{"formula": "Cd2Si2AsN3", "sg": "C2", "xc": "DFT (PBEsol)", "average volume per atom [Å3/atom]": 14}